First-principles data

Q: What does optB88-vdW//rev-vdW-DF2 give for SiHCl2/NiSi(111) (Ni/Si termination, Cp precoverage 1.9 nm⁻²) (in-plane cell area 1.54 nm²) (remark: the same calculation in rev-vdW-DF2 missed its lab check on clean surfaces; the clean surface's cell may differ in width)?
A: The coverage-induced change in adsorption energy from the clean surface (positive if weaker) is -0.19 eV.

Task: estimate the r2SCAN+rVV10//rev-vdW-DF2 result for adsorbed CH3OH on Rh(111) with preadsorbed CH2CHCH2 at 3.0 per nm² (in-plane cell area 1.01 nm²) (remark: the same calculation in rev-vdW-DF2 missed its lab check on clean surfaces; the slab's lower magnetic state isn't used; it binds differently on the clean surface).
Answer: coverage-induced change in adsorption energy from the clean surface (positive if weaker) 0.24 eV

Q: What does optB88-vdW//rev-vdW-DF2 give for AlH3(N(CH3)3) adsorbed on Al-terminated θ-CuAl2(001) precovered with 2.2 dmap per nm² (1.83 nm² cell, dmap: 1-dimethylamino-2-propoxide) (remark: the same calculation in rev-vdW-DF2 missed its lab check on clean surfaces; the surface itself rearranges; the clean surface's cell may differ in width)?
A: The coverage-induced change in adsorption energy from the clean surface (positive if weaker) is 0.70 eV.

Q: What does r2SCAN+rVV10//rev-vdW-DF2 give for HCO adsorbed on Ru(0001) precovered with 1.9 (EtCp) per nm² (1.59 nm² cell) (remark: the same calculation in rev-vdW-DF2 missed its lab check on clean surfaces; an adsorbed state may be short-lived; the clean surface's cell may differ in width)?
A: The coverage-induced change in adsorption energy from the clean surface (positive if weaker) is 0.13 eV.

Q: What does rev-vdW-DF2 give for CoCp adsorbed on Si-terminated CoSi2(111) precovered with 2.0 Co(Cp) per nm² (in-plane cell area 1.49 nm²) (remark: this method missed its lab check on clean surfaces; the clean surface's cell may differ in width)?
A: The coverage-induced change in adsorption energy from the clean surface (positive if weaker) is 0.50 eV.

Q: What does r2SCAN+rVV10//rev-vdW-DF2 give for MoCl4 adsorbed on Mo(110) precovered with 7.1 NH per nm² (1.12 nm² cell) (remark: the same calculation in rev-vdW-DF2 missed its lab check on clean surfaces; the layer rearranges into a higher form than its reference, and a lower one may exist; it may split as it lands; an adsorbed state may be short-lived; the layer has a lower arrangement that the search missed; the search may have missed a lower arrangement of the layer)?
A: The coverage-induced change in adsorption energy from the clean surface (positive if weaker) is 0.87 eV.

Q: What does rev-vdW-DF2 give for MoOCl4 on Si-terminated tetragonal MoSi2(112) with 7.3 preadsorbed H atoms per nm² (in-plane cell area 1.24 nm²) (remark: this method missed its lab check on clean surfaces; the layer rearranges into a higher form than its reference, and a lower one may exist; the surface itself rearranges; it may split as it lands)?
A: The coverage-induced change in adsorption energy from the clean surface (positive if weaker) is 0.58 eV.

Task: estimate the r2SCAN+rVV10//rev-vdW-DF2 result for SiH3Cl adsorbed on Si-terminated NiSi2(111) precovered with 2.6 dmap per nm² (1.54 nm² cell, dmap: 1-dimethylamino-2-propoxide) (remark: the same calculation in rev-vdW-DF2 missed its lab check on clean surfaces; an adsorbed state may be short-lived; the clean surface's cell may differ in width).
Answer: coverage-induced change in adsorption energy from the clean surface (positive if weaker) -0.26 eV

Task: estimate the rev-vdW-DF2 result for atomic H adsorbed on Ir(111) precovered with 1.9 (MeCp) per nm² (1.61 nm² cell) (remark: this method missed its lab check on clean surfaces; the clean surface's cell may differ in width).
Answer: coverage-induced change in adsorption energy from the clean surface (positive if weaker) 0.06 eV

Q: What does rev-vdW-DF2 give for SiH4 on Si-precovered (8.8 nm⁻²), Si-terminated C54-TiSi2(111) (in-plane cell area 1.36 nm²) (remark: this method missed its lab check on clean surfaces; a pose with a barely broken bond is lower; an adsorbed state may be short-lived)?
A: The coverage-induced change in adsorption energy from the clean surface (positive if weaker) is -0.03 eV.

Task: estimate the optB88-vdW//rev-vdW-DF2 result for NiCp adsorbed on Al/Ni-terminated NiAl(110) precovered with 2.4 Ni(Cp) per nm² (in-plane cell area 1.64 nm²) (remark: the same calculation in rev-vdW-DF2 missed its lab check on clean surfaces; the clean surface's cell may differ in width).
Answer: coverage-induced change in adsorption energy from the clean surface (positive if weaker) 0.67 eV

Q: What does RPBE//rev-vdW-DF2 give for Al(CH3)3 adsorbed on Al-terminated RuAl(100) precovered with 6.5 CH3 per nm² (1.07 nm² cell) (remark: the same calculation in rev-vdW-DF2 missed its lab check on clean surfaces; it binds differently on the clean surface)?
A: The coverage-induced change in adsorption energy from the clean surface (positive if weaker) is 1.08 eV.

Q: What does rev-vdW-DF2 give for atomic I adsorbed on Si-terminated TaSi2(10-12) precovered with 6.5 I per nm² (1.53 nm² cell) (remark: this method missed its lab check on clean surfaces; the surface itself rearranges; the search may have missed a lower arrangement of the layer)?
A: The coverage-induced change in adsorption energy from the clean surface (positive if weaker) is 1.42 eV.